Simulation summary

formula	system	method	remark	stable charge state at the VBM of amorphous In2O3 [e]	equilibrium charge state at EF = EC in a-In2O3 [e]
interstitial O near the interface of amorphous HfO2 on amorphous In2O3	6.8 Å into the amorphous In2O3 from interface 1, bonded to 1 In + 2 O at charge +2, bonded to 4 In at charge -2	HSE06	one site in one model; shallow levels aren't counted; the defect moves or rebonds away from this site; its depth differs with its charge	2	0.00